α-cristobalite SiO₂(101) with 4.9 single Si-OH groups per nm², reaction O-Zr(C5H5)(NMe2)2* + H → O-Zr(C5H5)(NMe2)* + HNMe2 (ligand's removal by a hydrogen atom; following O-H* + ZrCp(NMe2)3 → O-Zr(C5H5)(NMe2)2* + HNMe2; the grafted Zr is bonded to one O of the surface), A = 1.63 nm² per surface cell
functional: r²SCAN+rVV10
q_B(reacting Zr, TS): 2.27 e
q_B(reacting N, TS): -1.07 e
q_B(reacting H, TS): -0.12 e